Compound; Space group; Theory; Heat of formation [eV per atom]
LaScSe3; Pnma; hybrid DFT (HSE06); -2.13
MoTeSe; P-3m1; r²SCAN+D4; -0.51